Computed values

[PBEsol] PdPtH₆ (R-3, #148): density of states within about 0.2 eV of the Fermi energy = 0.133 states/eV per atom
[r2SCAN] Rb₃KSe₂ (P-4m2, #115): formation energy from the elements = -1.27 eV/atom
[PBEsol] W2RuPt (Cmmm): electrical resistivity at 300 K = 9.5 micro-ohm cm
[rSCAN] ScIr2Ga (Fm-3m): density of states within about 0.2 eV of the Fermi energy = 0.096 states/eV per atom
[GLLB-SC] HfZrSnS₆ (Cm, #8): calculated min. direct gap = 2.222 eV
[HISS] Sc₂GaSi₂ (P4/mbm, #127) (remark: without LO-TO splitting): highest Γ-point phonon frequency = 470 1/cm
[r2SCAN] NaYOsH₆ (F-43m, #216): crystal density = 5.895 g/cm³, ⟨dNN⟩ = 1.880 Å, cell length a = 7.029 Å, ⟨dNN⟩ (Y site, 12-fold coordination) = 2.485 Å
[PBEsol] SnPbGe₁₀ (Cm, #8): longitudinal sound velocity vl (polycrystalline) = 4.186 km/s, S-wave velocity of the polycrystalline material = 2.377 km/s, elastic Debye temperature θD = 268.3 K
[PBEsol] AlB₂P₂As (Imm2, #44), biaxial ε∥ = -0.5%, (100) plane (remark: without LO-TO splitting): highest Γ-point phonon frequency = 709 1/cm
[PBEsol] Y₂TaNbSi₂ (P-4m2, #115): density of states within about 0.2 eV of the Fermi energy = 1.004 states/eV per atom, c11 = 129.7 GPa, c12 = 144.2 GPa, c13 = 69.12 GPa, c33 = 194.3 GPa, c44 = 66.67 GPa
[PBEsol] FeNi2Ge (Fm-3m) (remark: without LO-TO splitting): highest Γ-point phonon frequency = 226 1/cm
[vdW-DF2] HfZrMoCo (P4mm, #99), at the lattice parameters of HfZrMoRh: total magnetic moment per atom = 0.11 μB per atom